When F3Sc (Pm-3m) is measured, the refractive index is 1.401 (at 589 nm). With r²SCAN with independent particles and HSE06's gap, at long wavelengths, we obtain for F₃Sc in No. 221 (geometry: r2SCAN) a refractive index of 1.42 and a birefringence of 0.000.